r2SCAN on HSE06 geometries predicts that the N_C-N_C complex in diamond (C) (charge +1, spin 1/2, about D3d symmetry, nucleus: C with 4 C at 1.54 Å, 4.36 Å from the atom with the most spin, mean of 6 alike) (remark: in a test radical the isotropic part was over 25% off the all-electron value) has an isotropic HFCC for ¹³C of 0.60 MHz and a b(¹³C) (where A∥ = a + 2b) of 0.20 MHz.

PBEsol on HSE06 geometries predicts that Mg on Si's site next to Mg on Si's site in 4H-SiC [P63mc] (4H polytype, charge +1, spin 5/2, on the hexagonal site of Si and the quasi-cubic site of Si, about Cs symmetry, nucleus: C with 3 Si at 1.86 Å and 1 Mg at 2.13 Å, 3.48 Å from the atom with the most spin, mean of 2 alike) (remark: not a gapped ground state in this method) has an isotropic HFCC for ¹³C of 5.16 MHz, a b(¹³C) (where A∥ = a + 2b) of 6.89 MHz and a spin-up minus spin-down electron count in the atom's Voronoi cell of 0.383 electrons.